First-principles data

When SnIn2ZnO6 (space group No. 187) (pressure: 4.5 GPa) is calculated with PBE, the length of lattice vector a is 3.523 Å, the c-axis length is 11.87 Å, the density ρ is 6.634 g/cc, the average distance from each atom to its closest neighbor is 2.042 Å, the minimum distance from Sn to its nearest neighbors is 1.977 Å and the d_max from Sn to its first coordination shell is 2.034 Å.

We ran PBEsol on calcite-type CdCO3 (+1.5% (0001) biaxial strain) and found that its length of lattice vector a is 5.035 Å, its c-axis length is 15.81 Å, its density ρ is 4.950 g/cc, its average distance from each atom to its closest neighbor is 1.499 Å, its minimum distance from C to its nearest neighbors is 1.296 Å and its d_max from C to its first coordination shell is 1.296 Å. When unstrained CdCO3 (calcite type (otavite), R-3c) is measured, the density is 5.0265 g/cm³ (299 K, X-ray diffraction). When unstrained CdCO3 (calcite type, R-3c) is measured, a = 4.923, c = 16.287 Å.

We ran PBEsol on ordered HgSe0.25Te0.75 (space group No. 160) (-1.5% (0001) biaxial strain) and found that its length of lattice vector a is 4.480 Å, its c-axis length is 45.03 Å, its density ρ is 8.047 g/cc, its average distance from each atom to its closest neighbor is 2.745 Å, its minimum distance from Se to its nearest neighbors is 2.650 Å and its d_max from Se to its first coordination shell is 2.707 Å.

We ran r2SCAN on VCaAsO6 (space group No. 8) and found that its length of lattice vector a is 10.36 Å, its lattice parameter b is 3.710 Å, its c-axis length is 6.890 Å, its density ρ is 3.383 g/cc, its average distance from each atom to its closest neighbor is 1.765 Å and its angle β between the conventional lattice vectors a and c is 103.8 deg.